At the HISS level, O vacancy near the amorphous SiO2/amorphous InGaZnO4 interface (model 2) (1.2 Å into the amorphous InGaZnO4 from interface 1) (remark: one site in one model; shallow levels aren't counted; the defect moves or rebonds away from this site; a nearby site is lower; a lower structure may be missing) shows a stable charge with the Fermi level at the VBM of amorphous InGaZnO4 of 2 e and a stable charge with the Fermi level at the CBM of amorphous InGaZnO4 of 0.00 e.